Simulation summary

ZrSnO4 (space group #88) / HSE06 / theoretical density: 6.674 g/cc / average nearest-neighbour interatomic distance: 1.998 Å / cell parameter a: 5.073 Å / cell length c: 10.59 Å / mean Zr–neighbor distance (4 nearest neighbors): 2.130 Å / mean Sn–neighbor distance (4 nearest neighbors): 1.972 Å
Ba2Ir2SO3 (space group #6) / MACE-MPA-0 (machine-learned potential) / highest zone-center phonon frequency of the computed cell: 454.0 cm⁻¹
Pb3Sn2SeTe4 (space group #139) / r²SCAN / calculated energy gap: 0.23 eV
L21 TaCo2Al, Cu atom occupying an Al lattice site, sublattice concentration 1/8 / SevenNet-0 (machine-learned potential) / substitution energy: 1.66 eV
Rh2Co5 (space group R-3m), (11-20) surface, 5.1 Å film / r²SCAN / DOS within ~0.2 eV of EF: 0.834 states/eV per atom / spin polarization near EF: -60.23 % / maximum atom-resolved spin moment: 2.120 μ_B
FeRhS4 (space group #14), (010) facet, 11.0 Å slab / r²SCAN+rVV10 / CBM depth below vacuum: 4.78 eV
Mo10B5C (space group P2), close pair / HSE06 / DOS within ~0.4 eV of EF: 0.431 states/eV per atom
Ti2TaAl9 (space group #2), Cd atom occupying an Al lattice site (site 3 of 4), sublattice concentration 1/18 / r²SCAN / cell parameter a: 5.089 Å / lattice parameter b: 5.456 Å / cell length c: 7.444 Å / mean dopant-site bond length (CN = 12): 2.867 Å / volume change per atom: 1.871 %
TaW3Mo4 (space group Pmmm), neutral W vacancy (site 1 of 2), 32-atom cell / r²SCAN / DOS within ~0.4 eV of EF: 0.553 states/eV per atom
TiV2NbO8 (space group #6) / MACE-MPA-0 (machine-learned potential) / mean atomic volume: 18.0 Å^3/atom
Sr2AlNbO6 (space group #87), neutral Sr vacancy, 40 atoms per supercell, pure elements as reference / r²SCAN (remark: doubtful: it includes the strain energy of another functional's geometry) / ΔEf: 9.34 eV
wolframite-type MgWO4 (space group P2/c), Ge substituting for W, 1 in 8 / r²SCAN / calculated gap between the highest occupied and lowest unoccupied levels: 0.969 eV
Ti8FeCo3In4 (space group #1) / BEEF-vdW / DOS within ~0.4 eV of EF: 0.910 states/eV per atom
LaIrGe2 (space group #63), (001) facet, 6.6 Å slab / HSE06 / calculated energy gap: 0.00 eV
ordered Si0.25Ge0.75S2 (space group #1) / HSE06+D3(BJ) / calculated energy gap: 3.56 eV
CaHF (space group #26) / SevenNet-l3i5+D3(BJ) (machine-learned potential) / E_form: -2.30 eV per atom
Mg2AgGaSe4 (space group #121), (100) facet, 6.0 Å slab / HSE06 / calculated min. direct gap: 2.301 eV
MgYNi4 (space group F-43m), neutral Mg vacancy, 24-atom cell, from the pure elements / r²SCAN / ΔEf: 1.32 eV
V4O2H7F (space group #1) / PBEsol / mean atomic volume: 9.4 Å^3/atom
Hf3Co4Ge4 (space group #12), W atom occupying a Hf lattice site (6-fold site), sublattice concentration 1/9 / r²SCAN / substitution energy: 2.88 eV
Hf2NbAg (space group #123), (110) facet, 9.5 Å slab / PBEsol / calculated energy gap: 0.00 eV
Co2Cu2In2BiSb (space group #6) / PET-OMat-S (machine-learned potential) / Voigt–Reuss–Hill shear modulus: 31.84 GPa / VRH-averaged elastic modulus E: 85.28 GPa / highest zone-center phonon frequency of the computed cell: 210.2 cm⁻¹ / ΔH_mix relative to CoCuInBi (Pmn21) and CoCuInSb (Pmn21): 9.095 meV/atom / Poisson's ratio (Voigt–Reuss–Hill average): 0.339 / isotropic aggregate VP: 3.723 km s⁻¹
Li2WF6 (space group #162), neutral Li vacancy, 27 atoms per supercell, pure elements as reference / PBEsol / ΔEf: 1.79 eV
MnFeAl4 (space group #123), (101) facet, 5.6 Å slab / PBEsol (remark: doubtful) / work function φ: 4.31 eV
ordered LaNi2Ge0.5Si1.5 (space group #115), neutral Ni vacancy (site 1 of 3), 30-atom host supercell / r²SCAN+rVV10 / DOS within ~0.4 eV of EF: 0.565 states/eV per atom
Hf2ZrN (space group Cmmm), (100) surface, 4.8 Å film / r²SCAN+SOC / DOS within ~0.2 eV of EF: 1.096 states/eV per atom
Ti3Rh3Pt3Cu2Pd (space group #2) / r²SCAN / mean Cu–neighbor distance (12 nearest neighbors): 2.707 Å
CaCoSi (space group #129), (100) facet, 5.8 Å slab / LDA / work function φ: 2.95 eV
anti-ThCr2Si2-type La2BiO2, Ru atom occupying a Bi lattice site, sublattice concentration 1/5 / r²SCAN / substitution energy: 4.37 eV
Mo6Ni7 (space group R-3m) / r²SCAN / DOS within ~0.4 eV of EF: 1.132 states/eV per atom
UBi2 (space group P4/nmm) / HSE12 (remark: not the ground state) / DOS within ~0.2 eV of EF: 0.287 states/eV per atom / spin polarization near EF: 5.61 % / maximum atom-resolved spin moment: 2.058 μ_B [observed: ordered moment 2.1 μB (Cu2Sb type, for U, neutron diffraction)]
PuPt2 (space group #227), neutral Pu vacancy, supercell size: 24 atoms, chemical potential limit: Pt-rich / MACE-MPA-0 (machine-learned potential) / ΔEf: -0.41 eV